Calculated properties

compound & symmetry & system & functional & (0001) out-of-plane strain [%] \\
\hline
hexagonal ordered Si0.5Sn0.5 & P6_3mc & (0001) biaxial strain, ε = -2% & HSE06 & 0.874 \\
InGaO3 & R3c & +0.75% biaxial strain in the (0001) plane & r2SCAN & -0.624 \\
rhombohedral ScGeSbTe4 & R3m & (0001) biaxial strain, ε = +1.5% & r²SCAN+rVV10 & -1.487 \\
trigonal scandium gallium aluminum nitride (ScGaAlN3) & P3m1 & (0001) biaxial strain, ε = +0.75% & r2SCAN & -0.257 \\
AgCuAl2O4 & P-6m2 & +0.5% biaxial strain in the (0001) plane & r2SCAN & -0.143 \\
trigonal titanium tin sulfide (TiSnS4) & P3m1 & (0001) biaxial strain, ε = -2% & r²SCAN+D3(BJ) & 1.109 \\
hexagonal Ag-Sn compound Ag5Sn & P-62m & (0001) biaxial strain, ε = +1% & r2SCAN & -0.813 \\
wurtzite indium monoarsenide & P6_3mc & (0001) biaxial strain, ε = -1.5% & r2SCAN & 0.808 \\
hexagonal Al5C3N & P6_3mc & (0001) biaxial strain, ε = +2% & r2SCAN & -0.613 \\
trigonal ordered AlP0.5Sb0.5 & P3m1 & (0001) biaxial strain, ε = +2% & r2SCAN & -0.820 \\
trigonal CsLiGeF6 & P312 & (0001) biaxial strain, ε = +1.5% & HSE06 & -0.944 \\
trigonal GaBNP & P3m1 & (0001) biaxial strain, ε = -1.2% & PBEsol & 0.276 \\
rhombohedral sodium lithium bismuth bromide (NaLi2BiBr6) & R-3 & (0001) biaxial strain, ε = +1.5% & r2SCAN & -1.298 \\
rhombohedral HgCd4SeTe4 & R3m & (0001) biaxial strain, ε = +0.75% & r2SCAN & -0.614 \\
rhombohedral Ca2AuO2Br & R-3m & (0001) biaxial strain, ε = -3% & r2SCAN & 2.020 \\
trigonal chromium gallium sulfide (CrGa2S4) & P-3m1 & (0001) biaxial strain, ε = -0.75% & r²SCAN+rVV10 & 0.460 \\
rhombohedral GaAlB3N5 & R3m & (0001) biaxial strain, ε = +0.75% & r2SCAN & -0.195 \\
Li4RaSb2 & R-3m & +1% biaxial strain in the (0001) plane & HSE06 & -0.258 \\
trigonal ordered AlP0.5As0.5 & P3m1 & (0001) biaxial strain, ε = +2.4% & r2SCAN & -1.017 \\
W2Mo2S7Se & P3m1 & -0.75% biaxial strain in the (0001) plane & r²SCAN+D3(BJ) & 0.286 \\
rhombohedral zinc monoselenide & R3m & (0001) biaxial strain, ε = +1% & HSE06 & -0.592 \\
rhombohedral zinc hexafluorostannate & R-3 & (0001) biaxial strain, ε = -1.5% & r2SCAN & 0.920 \\
Mg4SnSe2Te3 & R3m & -2% biaxial strain in the (0001) plane & r2SCAN & 1.385 \\
trigonal chromium molybdenum vanadium nitride (Cr2MoVN4) & P3m1 & (0001) biaxial strain, ε = +1.6% & r2SCAN & -0.724 \\